First-principles data

* KGaBr₆ (No. 1), -3% uniaxial strain along [001], other dimensions held: HSE06 theoretical band gap 3.32 eV
* ZnSb₂SeSCl₂ (No. 8), on the lattice of HgSb2SeSCl2: AM05 theoretical band gap 0.45 eV
* InAl₅P₅Sb (No. 8): DD-r2SCANH theoretical band gap 1.57 eV
* NbPtS₂TeSe (No. 1), P1 order with 80% unlike pairs: BEEF-vdW theoretical band gap 0.00 eV
* ordered Ga₀.₇₅Al₀.₂₅Te₀.₂₅Se₀.₇₅ (No. 156), +1% biaxial strain in the (0001) plane: r2SCAN+D3(BJ) theoretical band gap 0.70 eV
* rock-salt ScN (Fm-3m): LDA theoretical band gap 0.00 eV; vs measured: band gap = 0.9 eV
* FeIr₃ (No. 139): HSE06 theoretical band gap 0.00 eV
* vanadium monosulfide (No. 225): r2SCAN (remark: not the ground state; doubtful: the gap is so narrow that the bands may be crossed or inverted) theoretical band gap 0.12 eV